We ran r2SCAN+U on Cr2MoO6 [P42/mnm] and found that its largest spin moment within a sphere is 2.36 μB and its best other order less best altermagnet is -21 meV per magnetic atom.

When monoclinic Ce6Pt11In14 [C2/m, monoclinic] is calculated with r2SCAN meta-GGA, the formation energy is -0.84 eV/atom.

When tetragonal WCrMn2Fe2Al2 [P-4m2, tetragonal] is calculated with r2SCAN meta-GGA, the states at the Fermi level per eV per atom of its element (W 5d) is 0.46, the states at the Fermi level per eV per atom of its element (Cr 3d) is 0.97, the states at the Fermi level per eV per atom of its element (Mn 3d) is 0.77, the states at the Fermi level per eV per atom of its element (Fe 3d) is 1.33 and the states at the Fermi level per eV per atom of its element (Al 3p) is 0.24.

We ran r2SCAN meta-GGA on TiV2Co [Immm] and found that its mean Bader basin volume (Ti) is 10.2 Å³, its mean Bader basin volume (V) is 13.0 Å³ and its mean Bader basin volume (Co) is 16.8 Å³.